{"formula": "Zn4CdS3Se2", "sg": "Cm", "xc": "PBE", "hole effective mass mh* harmonically averaged over directions [m0]": 0.290, "enthalpy of mixing ΔH_mix from the Cm end members Cd5S3Se2 and Zn5S3Se2 [meV/atom]": 7.527}
{"formula": "BaSrZrPbO6", "sg": "P4_2/mmc", "xc": "MACE-MPA-0 (machine-learned potential)", "formation enthalpy [eV/atom]": -2.58}
{"formula": "antifluorite dipotassium sulfide (111)", "case": "4.3 Å film", "xc": "PBE", "electron affinity χ [eV]": 1.28}
{"formula": "In3AlGa2N6", "sg": "Cm", "xc": "PBEsol", "electron effective mass m* [m0]": 0.07}
{"formula": "GaAl2As3 (100)", "sg": "I-4m2", "case": "6.0 Å film", "xc": "HSE06@PBE", "electron affinity χ [eV]": 4.77}
{"formula": "ordered Ba0.5Sr0.5Si2", "sg": "P2/m", "case": "La dopant on a Ba site (LaBa), 1 in 4", "xc": "r2SCAN", "remark": "doubtful: it includes the strain energy of another functional's geometry", "substitutional energy [eV]": -0.39}
{"formula": "GaAl2PAs2", "sg": "Pm", "case": "Se dopant on a P site (SeP) (next to 3 Al and 1 Ga), 1 in 4", "xc": "LDA", "computed largest spacing between adjacent energy levels near the Fermi level [eV]": 1.085, "computed ε(lowest unoccupied) − ε(highest occupied) [eV]": 0.000}
{"formula": "HgZnBiBr", "sg": "P3m1", "xc": "PBE", "computed band gap Eg [eV]": 0.00}
{"formula": "cubic boron monoarsenide", "case": "neutral antisite B on the As sublattice (BAs), 32-atom cell", "xc": "PBE+D3(BJ)", "remark": "doubtful: the k-points may have missed a band edge, or a crossing of bands", "computed largest spacing between adjacent energy levels near the Fermi level [eV]": 1.151, "measured": "undoped BAs (F-43m): band gap 1.8 eV (approximate value)"}
{"formula": "wurtzite gallium(III) arsenide (10-10)", "sg": "P6_3mc", "case": "10.4 Å film", "xc": "HSE06@PBE", "E_vac − E_VBM [eV]": 5.25, "measured": "GaAs (F-43m): ionisation energy 5.56 eV"}
{"formula": "ordered Ge1.5Si1.5N4", "sg": "C2", "xc": "r2SCAN", "⟨ε∞⟩": 4.833}
{"formula": "BiSbSeTe2", "sg": "R3m", "case": "two-dimensional (2D) nanosheet, 3 layers", "xc": "PBE+D3", "remark": "doubtful", "electron affinity χ [eV]": 4.48}
{"formula": "orthorhombic KCNS (010)", "case": "9.9 Å film", "xc": "PBEsol", "E_vac − E_VBM [eV]": 5.97}
{"formula": "In2GaAlN4", "sg": "Cm", "xc": "GW (G₀W₀@PBE)", "computed band gap Eg [eV]": 1.39}
{"formula": "CuPt-ordered GaAlAs2", "sg": "R3m", "case": "(11-20) surface, 8.1 Å film", "xc": "WC", "E_vac − E_VBM [eV]": 5.11}
{"formula": "Fe2STe", "case": "sheet", "xc": "r2SCAN", "remark": "doubtful", "work function [eV]": 4.93}